Computed values

[r2SCAN+rVV10] ZnSbO2Cl (space group P21/m): energy above hull = 14 meV/atom, cohesive energy = 3.79 eV/atom, density = 5.24 g/cm³, formation energy with spin-orbit coupling = -1.487 eV/atom
[r2SCAN with HSE06 band edges] magnesium arsenide (MgAs₄) (space group P4₁2₁2, tetragonal), S_As, 8b site (0.02, 0.9, 0.13): transition level above valence band (+1/0) = 0.93 eV, transition level below conduction band (+1/0) = 0.54 eV, transition level above valence band (0/-1) = 1.29 eV, transition level below conduction band (0/-1) = 0.18 eV
[DFT-HSE06] ZnVO3 (space group P-1), (010) surface, ending in O over VO, from the bulk band edges: ionization potential = 6.55 eV
[DFT-r2SCAN] (1 0 0)-oriented eta-Ti₃NiAl₂O surface, top layer 4 Ti, then Ti and, on the other side, top layer Ti, then 2 Al: mean surface energy = 2.31 J/m², mean tensile surface stress averaged over directions = 1.1 N/m